Calculated properties

r²SCAN run on LaLuAl2O6 [P-3m1] finished: electron effective mass m* = 0.40 m₀
WC run on monoclinic Cd4Se3Te [Cm], +1.12% shear strain between [010] and [100] finished: electron effective mass m* = 0.05 m₀
PBEsol run on monoclinic MgHgZnTe3 [Cm] finished: electron effective mass m* = 0.07 m₀
PBEsol run on BaSrZr2O6 [Amm2], +2% biaxial strain in the (001) plane, other dimensions held finished: electron effective mass m* = 0.58 m₀
vdW-DF-C09 run on rhombohedral Li2TaSbO6 [R-3] finished: electron effective mass m* = 0.62 m₀
r²SCAN run on InGa4Sb5 [Cm] (remark: doubtful: the gap is so narrow that the bands may be inverted) finished: electron effective mass m* = 0.02 m₀
PBE+D3(BJ) run on orthorhombic antimony selenide (Sb2Se3) [Pnma], -1.5% uniaxial strain along [001] (remark: doubtful: the k-points may have missed a band edge, or a crossing of bands) finished: electron effective mass m* = 0.22 m₀; vs experiment: unstrained Sb2Se3 (Pnma): electron mass 2.2 m_e
LDA run on orthorhombic AlB5N6 [Amm2], at 3 GPa finished: electron effective mass m* = 0.50 m₀
PW91 run on tetragonal Sr2ZrHfO6 [P4/mmm], on the lattice of Sr2ZrTiO6 finished: electron effective mass m* = 0.48 m₀
rev-vdW-DF2 run on trigonal GeBi2Sb2S7 [P-3m1] finished: electron effective mass m* = 0.24 m₀
r²SCAN+rVV10 run on α-WSnO4, +2.4% biaxial strain in the (010) plane finished: electron effective mass m* = 2.06 m₀
GLLB-SC run on monoclinic WMoS2Se2 [Pm] (remark: doubtful) finished: electron effective mass m* = 0.59 m₀